Crystal  Case  Method  Remark  Kinetic energy of the departing fragment along the normal (at 341.86 fs) [eV]  Kinetic energy of the departing fragment along the normal (at 380.86 fs) [eV]
fluorinated m-HfO2(001) with 7.6 bridging F nm⁻², plus 0.9 nm⁻² O → 2 F replacements  recoil ejection of HfF from the surface, kick along the outward normal to the group HfF as a whole, which has 3 Hf-O and 3 Hf-F bonds to the surface and whose Hf lies 1.70 Å below the highest atom, 1.06 nm² cell at 0 K, one trajectory after a recoil of 16.03 eV, the departing fragment being the kicked atoms with any ligands that hung on them, less any that have broken away  r2SCAN molecular dynamics  may be off, as the trajectory didn't conserve energy well  1.74  1.60